Calculated properties

According to rev-vdW-DF2//r2SCAN+rVV10, the reaction RuCpEt(CO)2 → Ru(C5H5)Et(CO)* + CO* (RuCpEt(CO)2 = dicarbonyl(cyclopentadienyl)(ethyl)ruthenium) on clean TiN(100) surface (surface cell area 1.16 nm²) (remark: r2SCAN+rVV10 missed its lab check on barriers) has a barrier height measured from the adsorbed state of 1.09 eV and a ΔE‡ relative to the separated reactants of -0.19 eV.